{"formula": "Hf5C4O", "sg": "C2/m", "xc": "DFT-r2SCAN", "net magnetic moment μ [μB per atom]": 0.00}
{"formula": "Mg2Ga2S5", "sg": "P-3m1", "xc": "HSE06+D3", "net magnetic moment μ [μB per atom]": 0.00}